Computed values

Within r2SCAN, MgLi5 (P-62m, hexagonal) (remark: doubtful: it includes the strain energy of another functional's geometry) is found to have an energy of mixing from Mg and Li in the P63/mmc structure of -14.42 meV/atom. Within r2SCAN, MgLi2 (I4/mmm, tetragonal) (remark: doubtful: it includes the strain energy of another functional's geometry) is found to have an energy of mixing from Mg and Li in the P63/mmc structure of -31.00 meV/atom.